DFT results

r2SCAN gives the (101) orthorhombic intermetallic LaMgAl surface (Pnma, #62) a surface energy of 0.84 J/m2.

r²SCAN+rVV10 gives orthorhombic Rb5Te2Br (Imm2, #44) an energy of formation of -1.27 eV/atom.